With HSE06, we obtain for a neutral Ge$_{\mathrm{Sn}}$ center in SnGe$_2$SeTe$_2$ (space group Cm, monoclinic) (24-atom cell) a calculated width of the largest electronic gap close to E$_F$ of 0.764 eV and a calculated HOMO-LUMO energy gap ΔE$_{HL}$ of 0.764 eV.

Calculations on a TiNiSi(001) slab (space group P4/nmm, tetragonal) (18.6 Å film) with PBE yield a surface energy γ of 1.80 J m⁻².

Calculations on Rb2KCrF6 (space group Fm-3m) with PW91 yield a calculated VBM–CBM gap of 2.47 eV.

Calculations on YLuTa$_2$O$_8$ (space group C2, monoclinic) with PBE0@PBE yield a calculated width of the largest electronic gap close to E$_F$ of 6.707 eV and a calculated HOMO-LUMO energy gap ΔE$_{HL}$ of 6.707 eV.

Calculations on Na$_2$NbSbO$_6$ (space group R3, rhombohedral) with PBE yield a density of 4.383 g/cm³, a mean nearest-neighbour (NN) spacing of 2.053 Å, a lattice parameter a of 5.410 Å, a c-axis lattice parameter of 15.99 Å, an average bond length from Nb to its 3 closest atoms of 1.951 Å and an average bond length from Sb to its 3 closest atoms of 1.987 Å.

Calculations on a 2D form of ordered W$_{0.5}$Mo$_{0.5}$STe (space group Cm, monoclinic) (2 layers) with r2SCAN+rVV10 yield an E$_{vac}$ − E$_{CBM}$ of 3.94 eV.

With PBEsol, we obtain for an ordered LiCl$_{0.75}$Br$_{0.25}$(11-20) slab (space group R-3m, rhombohedral) (7.4 Å film) an ionization potential (IP) of 6.24 eV.

Calculations on a Ba$_2$Sn(010) slab (space group Pnma, orthorhombic) (11.1 Å film) with PBEsol yield an E$_{vac}$ − E$_{CBM}$ of 2.26 eV.

With PBE, we obtain for an ordered Cd$_{0.5}$Zn$_{0.5}$Te(11-20) slab (space group P3m1, trigonal) (8.8 Å film) an E$_{vac}$ − E$_{CBM}$ of 3.52 eV.

Calculations on a monoclinic HfO$_2$(001) slab (10.5 Å film) with r2SCAN yield a surface energy γ of 1.71 J m⁻².

With PBEsol, we obtain for NaMnSb (space group P4/nmm, tetragonal) a lattice parameter a of 4.315 Å and a c-axis lattice parameter of 7.402 Å. In the lab, NaMnSb (P4/nmm) shows a = 4.478, c = 7.557 Å (Cu2Sb type).

With PBE0@PBE, we obtain for ordered W$_{0.25}$Mo$_{0.75}$SeTe (space group Imm2, orthorhombic) a calculated width of the largest electronic gap close to E$_F$ of 1.768 eV and a calculated HOMO-LUMO energy gap ΔE$_{HL}$ of 1.768 eV.

Calculations on an anti-Ruddlesden-Popper Ca$_4$P$_2$O(100) slab (4.5 Å film) with PBEsol yield an E$_{vac}$ − E$_{CBM}$ of 1.95 eV.

With optB88-vdW, we obtain for Zr$_3$CN$_2$ (space group P-3m1, trigonal) a density of electronic states g(E) within roughly 0.2 eV on either side of the Fermi level of 0.296 states/eV per atom.

With PBE, we obtain for a 4H hexagonal Ag(10-10) slab (5.1 Å film) a surface energy γ of 0.75 J m⁻². In experiments on Ag (Fm-3m), the mean surface energy is 1.12 J/m² (polycrystal).

Calculations on an As$_{\mathrm{Se}}$ center (site 4 of 7) in ordered In$_{0.875}$Ga$_{0.125}$Te$_{0.125}$Se$_{0.875}$ (space group P3m1, trigonal) (1 in 28) with PBE+D3(BJ) (remark: doubtful: the moment doesn't fit the electron count, so bands are partly filled on this k-mesh) yield a total magnetization of the cell of 0.554 μ_B and a largest on-site spin moment of 0.057 μ_B.

With PET-OMat-S (machine-learned potential), we obtain for SiC3 (space group P-4m2) a compression modulus of 263 GPa.

Calculations on a Sm(0001) slab (space group R-3m, rhombohedral) (6.1 Å film) with MACE-MPA-0 (machine-learned potential) yield a surface energy γ of 0.72 J m⁻².

Calculations on ordered In$_{0.2}$Ga$_{0.6}$Al$_{0.2}$As (space group Imm2, orthorhombic) with PBEsol (remark: without LO-TO splitting) yield an ω$_{max}$(Γ) of 369 1/cm.

Calculations on ordered CsYHgSe$_{0.5}$S$_{2.5}$ (space group Amm2, orthorhombic) with MS2 (remark: doubtful: it includes the strain energy of another functional's geometry) yield a formation energy referenced to the Cmcm phases of CsYHgSe$_3$ and CsYHgS$_3$ of 3.981 meV per atom.

With MS2, we obtain for a Pb$_{\mathrm{Li}}$ center in ilmenite-type LiNbO$_3$ (1 in 8) (remark: doubtful: it includes the strain energy of another functional's geometry) a substitutional energy of 3.77 eV.

With LDA, we obtain for a Bi$_{\mathrm{Nb}}$ center (next to 6 N) in TaNb$_2$CN$_2$ (space group P3m1, trigonal) (1 in 8) a density of electronic states g(E) within roughly 0.4 eV on either side of the Fermi level of 0.408 states/eV per atom.

Calculations on Ag$_3$Li$_2$Cd (space group P-3m1, trigonal) with PBEsol yield a mean atomic volume of 16.2 Å³ per atom.

Calculations on a SrZn$_2$Si$_2$(010) slab (space group Imm2, orthorhombic) (8.9 Å film) with LDA (remark: doubtful: it includes the strain energy of another functional's geometry) yield a surface energy γ of 0.83 J m⁻².